| Formula | Case | Theory | Remark | Adsorbate charge state from Bader charge analysis (net charge, electron gain negative) [e] | E_vac(after adsorption) − E_vac(before adsorption) [eV] |
|---|---|---|---|---|---|
| ZnEt2 adsorbed on bare GaAs(110) | undissociated, 0.74 molecules/nm² | r2SCAN+rVV10 | at best metastable, as a reacted form is lower in r2SCAN+rVV10 | -0.01 | -0.29 |